{"compound": "NH₂ adsorbed on Mo(110) already carrying 4.5 N(CH₃)₂ adsorbates per square nanometre", "system": "simulation cell of 1.12 nm² in the surface plane", "method": "rev-vdW-DF2", "remark": "the layer rearranges into a higher form than its reference, and a lower one may exist", "smallest bond length between N of the adsorbate and Mo of the surface [Å]": 2.17, "N–H bond length in the adsorbate [Å]": 1.02}